First-principles data

At the PBEsol on r2SCAN+rVV10 geometries level, a short-circuited Rh(111)/Hf0.5Zr0.5O2(111)/Rh(111) capacitor with the film in the ferroelectric Pca2_1 phase (6 cation planes thick, ordered alloy, fcc Rh strained to fit the film, abrupt single-domain model, polarization counted from cubic fluorite, with 1/2 O removed and 1/2 N added for each outermost cation at its top interface, polarized away from the top interface) (remark: not checked against measurements; includes any change in the interface's reconstruction) shows an energy change from the stoichiometric interface (relative to O2 and N2 at 0 K, uncorrected) of 2.20 eV per O replaced.